DFT results

Crystal	Method	Log10 of the islands per cm²	Seed left bare at 1 ML [%]
homoepitaxial Rh(100) film grown at 620 K and 0.5 ML/s	PBE barriers and bonds in kinetic Monte Carlo	12.55	9.28
Ag/Ag(100) (ε = +2%, T = 270 K, F = 0.5 ML/s)	PBE barriers and bonds in kinetic Monte Carlo	13.01	6.57
Cu overlayer formed on Pd(100) at T = 250 K and F = 0.002 ML s⁻¹	PBE barriers and bonds in kinetic Monte Carlo	13.48	0.660
Au on Pd(100), at 330 K and 0.003 ML/s	PBE barriers and bonds in kinetic Monte Carlo	12.11	1.28
homoepitaxial Cu(100) film grown at 270 K and 0.001 ML/s	PBE barriers and bonds in kinetic Monte Carlo	12.69	10.2